Calculated properties

We ran ωB97M-V/SMD//B3LYP-D4 with 12 explicit outer waters plus a DLPNO-CCSD(T) correction found without them on the equilibrium in water between reactants [Ge(OH)5]⁻ + C2H2O4 and products [Ge(C2O4)(OH)3(H2O)]⁻ + H2O (ligand, in any protonation state: oxalate) (remark: not checked against measurements, and ωB97M-V/SMD's mean absolute error on binding constants is 1.8 log units) and found that its decimal logarithm of the equilibrium constant K at 25 °C is 10.0.
We ran r2SCAN on an O vacancy near the interface of Al2O3 on Al0.25Ga0.75N(0001) (1.1 Å into the amorphous Al2O3 from interface 1, the Ga face, (0001), of Al0.25Ga0.75N against Al2O3, at a site bonded to 2 Al + 1 Ga, Fermi level at the VBM of Al0.25Ga0.75N, against O2 molecules) (remark: one site in one model; not checked against measurements) and found that its formation energy of the +1 charge state is 3.73 eV and its formation energy of the 0 charge state is 5.72 eV.
When gaseous BCl2 (name: boron dichloride) is calculated with B2GP-PLYP-D3(BJ)//ωB97X-D3(BJ) (remark: not checked against measurements), the vertical IP is 8.77 eV, the vertical electron affinity is 0.60 eV, the adiabatic electron affinity is 1.23 eV and the first VDE of the corresponding monoanion is 2.04 eV.
When gaseous W(CO)3(N2)⁺ (doublet, cation of: tricarbonyl(dinitrogen)tungsten) is calculated with ωB97X-D3(BJ), the ZPE correction is 0.893 eV.
We ran harmonic transition-state theory on RPBE//rev-vdW-DF2 on the bond scission of adsorbed CH3CHCH2 that gives CH3CCH2* and H* on copper (111) and found that its log10 of the backward rate constant in site⁻¹ s⁻¹ at 300 °C and unit coverages is 9.6 and its log10 of the reactive sticking probability at 300 °C is -18.2.
We ran HSE06 on r2SCAN geometries on an In atom (bonded to 4 O; to 5 O without the defect; 2.58 Å from the defect) at an O vacancy (charge 0; the missing O was bonded to 3 In and 1 Zn; nearest metals In at 1.8 Å, In at 2.0 Å, Zn at 2.1 Å, In at 2.6 Å and Ga at 3.3 Å) in amorphous In-Ga-Zn-O (In:Ga:Zn = 2:1:1) (remark: such values missed their lab check, which had only other elements; a learned potential made the glass) and found that its ¹¹⁵In quadrupolar coupling constant C_Q is -215 MHz.
When an O atom (bonded to 2 Ga and 1 Zn; 2.87 Å from the defect) at an O vacancy holding one H (charge -1; as H on metal; the missing O was bonded to 2 In and 1 Ga; nearest metals Ga at 1.6 Å, In at 2.3 Å, Ga at 3.3 Å, In at 3.6 Å and In at 3.7 Å) in InGaZnO4 (amorphous, low density, 4.75 g/cm³) is calculated with HSE06 on r2SCAN geometries (remark: such values missed their lab check; a learned potential made the glass; metals trap two of the electrons, and in HSE06 such forms are almost never as stable as charge +1), the C_Q(¹⁷O) is 5.49 MHz.
We ran PBEsol on HSE06 geometries on carbon-site oxygen complexed with carbon-site boron in 4H-silicon carbide (4H polytype, charge 0, spin 1/2, on the hexagonal site of C and the quasi-cubic site of C, about Cs symmetry, nucleus: Si with 3 C at 1.86 to 1.87 Å, with the most spin) and found that its net unpaired spin inside the atomic Voronoi polyhedron is 0.369 electrons.
We ran r2SCAN with HSE06 band edges + a hydrogenic model with r2SCAN's band mass on a gallium substitutional in germanium (remark: an unsure finite-size correction; spin-orbit coupling matters here, and is left out; this method missed its lab check) and found that its charge-state transition level (0/−1) referenced to the VBM is 0.01 eV and its charge-state transition level (0/−1) under the CBM is 0.75 eV. In experiments on Ge (Fd-3m), the defect level above the valence band is 10.8 meV (for Ga, acceptor, ground state).
We ran RPBE on rescaled r2SCAN geometries on an unsupported (100) film with a thickness of 0.66 nm, made of cobalt monosilicide (P213) (thickness: 12 atomic layers, both terminations: Co/Si, cut 0.87 Å above the next Co/Si layer, top-face adsorbate: N (ordered, 5.2 atoms/nm²), T: 300 K, current: in-plane <100> axis of higher conductance) (remark: not checked against measurements; functionals differ widely on its moments; very sensitive to the Fermi level) and found that its Sharvin conductance per unit width with EF shifted by -0.2 eV is 1.84 G₀/nm, its Sharvin conductance per unit width with EF shifted by -0.1 eV is 1.74 G₀/nm, its Sharvin conductance per unit width with EF shifted by +0.1 eV is 3.12 G₀/nm and its Sharvin conductance per unit width with EF shifted by +0.2 eV is 2.87 G₀/nm.
When an isolated pair of neutral Li and Au atoms (lowest electronic state found, head-on collision, by centre-of-mass energy) is calculated with scalar-relativistic Hartree-Fock (remark: not checked against measurements), the turning-point distance for a collision energy of 1 eV is 1.659 Å, the turning-point distance for a collision energy of 3 eV is 1.531 Å, the turning-point distance for a collision energy of 10 eV is 1.283 Å, the turning-point distance for a collision energy of 30 eV is 1.031 Å, the turning-point distance for a collision energy of 100 eV is 0.762 Å and the turning-point distance for a collision energy of 300 eV is 0.546 Å.
We ran harmonic transition-state theory on rev-vdW-DF2 on cleavage of iodine from surface-bound SiIN(CH3)2, with SiN(CH3)2 and I both staying adsorbed, on tetragonal MoSi2(112) terminated by silicon (remark: this method missed its lab check on barriers) and found that its log10(k1/s⁻¹), forward step, T = 200 °C is 11.0, its log10(k1/s⁻¹), forward step, T = 300 °C is 11.2, its log10(k1/s⁻¹), forward step, T = 400 °C is 11.4 and its log10 of the backward rate constant in site⁻¹ s⁻¹ at 300 °C and unit coverages is 9.8.